Pt4Sr3Ge2(110) slab (C2/m), 7.9 Å thick layer
functional: r²SCAN+D3(BJ)
work function Φ: 3.18 eV

MoCoAs2 (P6_3/mmc)
functional: r²SCAN+rVV10
electronic density of states near the Fermi level (within about 0.2 eV): 0.497 states/eV per atom

InNb4C2O (P-6m2), neutral indium vacancy (VIn), 32-atom simulation cell, with respect to the elemental phases
functional: PBEsol
formation enthalpy: 1.91 eV

PtAg5 (P-62m)
functional: BEEF-vdW
remark: doubtful: it includes the strain energy of another functional's geometry
heat of formation: 0.02 eV per atom